Computed values

formula & system & method & remark & s contribution to the local spin moment in the PAW sphere [electrons] & on-site p spin magnetisation within the PAW radius [electrons] \\
\hline
low-density a-InGaZnO4 model with ρ = 4.75 g·cm⁻³ & O atom (neighbours Ga at 1.83 Å (which has 3 O), Ga at 1.91 Å (4 O), In at 2.17 Å (5 O); 3.24 Å from the defect) at an O vacancy (charge +1; the missing O was bonded to 1 In and 1 Ga; nearest metals Ga at 1.9 Å, In at 1.9 Å, In at 3.2 Å, Zn at 3.5 Å and Zn at 3.9 Å) & DFT (r2SCAN) & a learned potential made the glass; this form is never the stable one in HSE06 & 0.005 & 0.056 \\